Computed values

According to r²SCAN+rVV10, CdZnBeSe3 (space group C222_1) has a ΔEf of -0.81 eV/atom.
According to derived from HSE06, and from a hydrogen-like model (on r²SCAN's band mass), and from the study of a defect (r²SCAN, against HSE06's band edges), Br on Se's site in Cd4Se3S (space group I-42m) has a defect formation energy of the ionised donor at the conduction band edge of 0.40 eV.
According to HSE06, Rb2GdScO4 (space group P2/c) has a calculated Eg (direct) of 4.81 eV and a calculated E_gap with SO coupling of 4.77 eV.
At the HSE06 with spin-orbit coupling level, AgCu2NbTe4 (space group P-42m) shows a calculated band gap of 1.38 eV.
At the r²SCAN+rVV10 level, CuPd2WTe4 (space group P-42m) shows a magnetization M of 0.00 μB/atom.
At the r2SCAN level, LiNbO2 (space group R3m) shows a ΔEf of -2.58 eV/atom.
At the r²SCAN+rVV10 level, Hf5Te6 (space group P-3m1) shows a ΔEf of -0.78 eV/atom.
According to r2SCAN, the (001) surface of YZrRe2Os2 (space group Cmc21) has an E_surf of 2.54 J/m².